DFT results

MgO (Fm-3m), Na dopant on a Mg site complexed with a Li dopant on a Mg site, charge -1, spin 1/2, about Cs symmetry, nucleus: Mg with 6 O at 2.03 to 2.12 Å, 2.11 Å from the atom with the most spin
functional: hybrid DFT (HSE06)
remark: HSE06, which gave the structure, may spread the hole too far; the isotropic part lacks core polarization
²⁵Mg isotropic hyperfine coupling constant: 4.91 MHz
b(²⁵Mg) = (A∥ − a)/2: -0.64 MHz